Computed values

r2SCAN shifted to the HSE06 gap predicts that LiLaW2O8 (P-1) has an optical absorption edge at 1 μm⁻¹ (direct transitions only) of 5.16 eV, a calculated absorption edge offset above E_g of 0.10 eV, an optical absorption edge at 10 μm⁻¹ (direct transitions only) of 5.50 eV, an optical absorption coefficient for vertical transitions at a wavelength of 589 nm of 0.00 per μm and an ideal solar cell efficiency for a 0.5 μm thick absorber with direct absorption only of 0.0 %. r2SCAN+rVV10 shifted to the HSE06 gap gives C7H12Cl3NO4 (P-1) an optical absorption edge at 1 μm⁻¹ (direct transitions only) of 6.12 eV, a calculated absorption edge offset above E_g of 0.12 eV, an optical absorption edge at 10 μm⁻¹ (direct transitions only) of 6.84 eV, an optical absorption coefficient for vertical transitions at a wavelength of 589 nm of 0.00 per μm and an ideal solar cell efficiency for a 0.5 μm thick absorber with direct absorption only of 0.0 %. r2SCAN+rVV10 shifted to the HSE06 gap gives C8H24Cl2CuN4O8 (P-1) an optical absorption edge at 1 μm⁻¹ (direct transitions only) of 5.73 eV, a calculated absorption edge offset above E_g of 2.09 eV, an optical absorption edge at 10 μm⁻¹ (direct transitions only) of 5.79 eV, an optical absorption coefficient for vertical transitions at a wavelength of 589 nm of 0.00 per μm and an ideal solar cell efficiency for a 0.5 μm thick absorber with direct absorption only of 0.0 %. r2SCAN+rVV10 shifted to the HSE06 gap predicts that Mg2GeI6 (P-31m) has an optical absorption edge at 1 μm⁻¹ (direct transitions only) of 3.60 eV, a calculated absorption edge offset above E_g of 0.19 eV, an optical absorption edge at 10 μm⁻¹ (direct transitions only) of 3.68 eV, an optical absorption coefficient for vertical transitions at a wavelength of 589 nm of 0.00 per μm and an ideal solar cell efficiency for a 0.5 μm thick absorber with direct absorption only of 0.9 %. r2SCAN+U shifted to the HSE06 gap predicts that MgMnSi2O6 (Pbca) has an optical absorption edge at 1 μm⁻¹ (direct transitions only) of 5.83 eV, a calculated absorption edge offset above E_g of 1.02 eV, an optical absorption edge at 10 μm⁻¹ (direct transitions only) of 7.32 eV, an optical absorption coefficient for vertical transitions at a wavelength of 589 nm of 0.00 per μm and an ideal solar cell efficiency for a 0.5 μm thick absorber with direct absorption only of 0.0 %. r2SCAN+rVV10 shifted to the HSE06 gap predicts that C4H5FO2 (P21/c) has an optical absorption edge at 1 μm⁻¹ (direct transitions only) of 4.67 eV, a calculated absorption edge offset above E_g of 0.00 eV, an optical absorption edge at 10 μm⁻¹ (direct transitions only) of 4.75 eV, an optical absorption coefficient for vertical transitions at a wavelength of 589 nm of 0.00 per μm and an ideal solar cell efficiency for a 0.5 μm thick absorber with direct absorption only of 0.0 %. r2SCAN+rVV10 shifted to the HSE06 gap gives C8H12FeN2O4S (Pmc21) an optical absorption edge at 1 μm⁻¹ (direct transitions only) of 5.45 eV, a calculated absorption edge offset above E_g of 1.53 eV, an optical absorption edge at 10 μm⁻¹ (direct transitions only) of 7.12 eV, an optical absorption coefficient for vertical transitions at a wavelength of 589 nm of 0.00 per μm and an ideal solar cell efficiency for a 0.5 μm thick absorber with direct absorption only of 0.0 %. r2SCAN+rVV10 shifted to the HSE06 gap predicts that C16H24AgKN4O12 (I4/m) has an optical absorption edge at 1 μm⁻¹ (direct transitions only) of 3.41 eV, a calculated absorption edge offset above E_g of 0.00 eV, an optical absorption edge at 10 μm⁻¹ (direct transitions only) of 3.92 eV, an optical absorption coefficient for vertical transitions at a wavelength of 589 nm of 0.00 per μm and an ideal solar cell efficiency for a 0.5 μm thick absorber with direct absorption only of 1.3 %. r2SCAN+U shifted to the HSE06 gap predicts that Ca2MgFe(CO3)4 (P-1) has an optical absorption edge at 1 μm⁻¹ (direct transitions only) of 5.85 eV, a calculated absorption edge offset above E_g of 1.96 eV, an optical absorption edge at 10 μm⁻¹ (direct transitions only) of 6.50 eV, an optical absorption coefficient for vertical transitions at a wavelength of 589 nm of 0.00 per μm and an ideal solar cell efficiency for a 0.5 μm thick absorber with direct absorption only of 0.0 %. r2SCAN shifted to the HSE06 gap predicts that BaSnO3 (R-3m) has an optical absorption edge at 1 μm⁻¹ (direct transitions only) of 4.72 eV, a calculated absorption edge offset above E_g of 0.73 eV, an optical absorption edge at 10 μm⁻¹ (direct transitions only) of 5.51 eV, an optical absorption coefficient for vertical transitions at a wavelength of 589 nm of 0.00 per μm and an ideal solar cell efficiency for a 0.5 μm thick absorber with direct absorption only of 0.0 %. r2SCAN+U shifted to the HSE06 gap gives RbW2MoO8 (P-3m1) an optical absorption edge at 1 μm⁻¹ (direct transitions only) of 2.98 eV, a calculated absorption edge offset above E_g of 0.24 eV, an optical absorption edge at 10 μm⁻¹ (direct transitions only) of 3.25 eV, an optical absorption coefficient for vertical transitions at a wavelength of 589 nm of 0.00 per μm and an ideal solar cell efficiency for a 0.5 μm thick absorber with direct absorption only of 4.2 %. r2SCAN shifted to the HSE06 gap gives GeF3 (P42/mcm) an optical absorption edge at 1 μm⁻¹ (direct transitions only) of 5.85 eV, a calculated absorption edge offset above E_g of 0.43 eV, an optical absorption edge at 10 μm⁻¹ (direct transitions only) of 5.89 eV, an optical absorption coefficient for vertical transitions at a wavelength of 589 nm of 0.00 per μm and an ideal solar cell efficiency for a 0.5 μm thick absorber with direct absorption only of 0.0 %. r2SCAN shifted to the HSE06 gap predicts that Cs6ZnF8 (R-3) has an optical absorption edge at 1 μm⁻¹ (direct transitions only) of 7.65 eV, a calculated absorption edge offset above E_g of 0.59 eV, an optical absorption edge at 10 μm⁻¹ (direct transitions only) of 8.20 eV, an optical absorption coefficient for vertical transitions at a wavelength of 589 nm of 0.00 per μm and an ideal solar cell efficiency for a 0.5 μm thick absorber with direct absorption only of 0.0 %. r2SCAN shifted to the HSE06 gap predicts that Ba2YPuO6 (C2/m) has an optical absorption edge at 1 μm⁻¹ (direct transitions only) of 3.98 eV, a calculated absorption edge offset above E_g of 0.87 eV, an optical absorption edge at 10 μm⁻¹ (direct transitions only) of 5.03 eV, an optical absorption coefficient for vertical transitions at a wavelength of 589 nm of 0.00 per μm and an ideal solar cell efficiency for a 0.5 μm thick absorber with direct absorption only of 0.4 %. r2SCAN shifted to the HSE06 gap predicts that Rb5PuO6 (C2/m) has an optical absorption edge at 1 μm⁻¹ (direct transitions only) of 3.52 eV, a calculated absorption edge offset above E_g of 0.06 eV, an optical absorption edge at 10 μm⁻¹ (direct transitions only) of 3.58 eV, an optical absorption coefficient for vertical transitions at a wavelength of 589 nm of 0.00 per μm and an ideal solar cell efficiency for a 0.5 μm thick absorber with direct absorption only of 1.2 %. r2SCAN shifted to the HSE06 gap gives KCa(NH2)3 (P21/c) an optical absorption edge at 1 μm⁻¹ (direct transitions only) of 3.70 eV, a calculated absorption edge offset above E_g of 0.09 eV, an optical absorption edge at 10 μm⁻¹ (direct transitions only) of 5.85 eV, an optical absorption coefficient for vertical transitions at a wavelength of 589 nm of 0.00 per μm and an ideal solar cell efficiency for a 0.5 μm thick absorber with direct absorption only of 0.5 %. r2SCAN shifted to the HSE06 gap gives BaCd2F6 (P-31m) an optical absorption edge at 1 μm⁻¹ (direct transitions only) of 6.97 eV, a calculated absorption edge offset above E_g of 0.73 eV, an optical absorption edge at 10 μm⁻¹ (direct transitions only) of 7.55 eV, an optical absorption coefficient for vertical transitions at a wavelength of 589 nm of 0.00 per μm and an ideal solar cell efficiency for a 0.5 μm thick absorber with direct absorption only of 0.0 %. r2SCAN shifted to the HSE06 gap gives Rb2W2O7 (Pbam) an optical absorption edge at 1 μm⁻¹ (direct transitions only) of 4.22 eV, a calculated absorption edge offset above E_g of 0.88 eV, an optical absorption edge at 10 μm⁻¹ (direct transitions only) of 4.33 eV, an optical absorption coefficient for vertical transitions at a wavelength of 589 nm of 0.00 per μm and an ideal solar cell efficiency for a 0.5 μm thick absorber with direct absorption only of 0.0 %. r2SCAN+U shifted to the HSE06 gap gives KLi2MoF6 (C2) an optical absorption edge at 1 μm⁻¹ (direct transitions only) of 8.01 eV, a calculated absorption edge offset above E_g of 3.49 eV, an optical absorption edge at 10 μm⁻¹ (direct transitions only) of 8.39 eV, an optical absorption coefficient for vertical transitions at a wavelength of 589 nm of 0.00 per μm and an ideal solar cell efficiency for a 0.5 μm thick absorber with direct absorption only of 0.0 %. r2SCAN shifted to the HSE06 gap predicts that Lu2WO6 (P212121) has an optical absorption edge at 1 μm⁻¹ (direct transitions only) of 5.01 eV, a calculated absorption edge offset above E_g of 0.02 eV, an optical absorption edge at 10 μm⁻¹ (direct transitions only) of 5.15 eV, an optical absorption coefficient for vertical transitions at a wavelength of 589 nm of 0.00 per μm and an ideal solar cell efficiency for a 0.5 μm thick absorber with direct absorption only of 0.0 %. r2SCAN+rVV10 shifted to the HSE06 gap predicts that Cs3Ta2AsS11 (P21/c) has an optical absorption edge at 1 μm⁻¹ (direct transitions only) of 2.83 eV, a calculated absorption edge offset above E_g of 0.08 eV, an optical absorption edge at 10 μm⁻¹ (direct transitions only) of 3.15 eV, an optical absorption coefficient for vertical transitions at a wavelength of 589 nm of 0.00 per μm and an ideal solar cell efficiency for a 0.5 μm thick absorber with direct absorption only of 6.4 %. r2SCAN shifted to the HSE06 gap predicts that SrInF5 (C2/c) has an optical absorption edge at 1 μm⁻¹ (direct transitions only) of 7.69 eV, a calculated absorption edge offset above E_g of 0.35 eV, an optical absorption edge at 10 μm⁻¹ (direct transitions only) of 8.33 eV, an optical absorption coefficient for vertical transitions at a wavelength of 589 nm of 0.00 per μm and an ideal solar cell efficiency for a 0.5 μm thick absorber with direct absorption only of 0.0 %. r2SCAN shifted to the HSE06 gap predicts that Ca2PtO4 (Cmmm) has an optical absorption edge at 1 μm⁻¹ (direct transitions only) of 4.10 eV, a calculated absorption edge offset above E_g of 1.00 eV, an optical absorption edge at 10 μm⁻¹ (direct transitions only) of 5.15 eV, an optical absorption coefficient for vertical transitions at a wavelength of 589 nm of 0.00 per μm and an ideal solar cell efficiency for a 0.5 μm thick absorber with direct absorption only of 0.6 %. r2SCAN shifted to the HSE06 gap gives Cs4CdGe2O7 (P-1) an optical absorption edge at 1 μm⁻¹ (direct transitions only) of 4.42 eV, a calculated absorption edge offset above E_g of 0.69 eV, an optical absorption edge at 10 μm⁻¹ (direct transitions only) of 5.33 eV, an optical absorption coefficient for vertical transitions at a wavelength of 589 nm of 0.00 per μm and an ideal solar cell efficiency for a 0.5 μm thick absorber with direct absorption only of 0.0 %.